DFT results

| formula | space group | system | theory | remark | surface energy [J/m²] | expt. |
|---|---|---|---|---|---|---|
| tetragonal Cu₃AsTe₄ | I4̄2m, no. 121 | (102) surface plane | r2SCAN+rVV10 | - | 0.4 | - |
| monoclinic CoBi₃ | P2₁/c, no. 14 | (010) surface plane | r2SCAN+rVV10 | - | 0.3 | - |
| YFe3 | R-3m | (01-15) surface | r2SCAN | - | 1.8 | - |
| orthorhombic NaAlO₂ | Pna2₁, no. 33 | (100) surface plane | r2SCAN+rVV10 | - | 1.5 | - |
| tetragonal MoN₉ | I4/m, no. 87 | (210) surface plane | r2SCAN | - | 0.0 | - |
| bcc Fe | Im3̄m, no. 229 | (110) surface plane | r2SCAN | - | 2.5 | Fe (δ, Im-3m): mean surface energy 2.22 J/m² (high temperature, printed temperature unit doubtful) |
| rhombohedral LiMnF₃ | R3c, no. 161 | (0001) surface plane | r2SCAN+U | - | 0.7 | - |
| FeNi2Ge3 | Pnma | (111) surface | PBEsol | - | 1.7 | - |
| Ba2SiTe4 | P21/m | (011) surface | r2SCAN | - | 0.2 | - |
| rhombohedral Mg₂Sc₃TiS₈ | R3̄m, no. 166 | (112̄3) surface plane | r2SCAN | may be polar | 0.8 | - |
| CuPN2 | I-42d | (101) surface | r2SCAN | may be polar | 1.8 | - |
| rhombohedral Ca₂Fe₆O₁₁ | R3̄m, no. 166 | (202̄5) surface plane | r2SCAN | may be polar | 0.9 | - |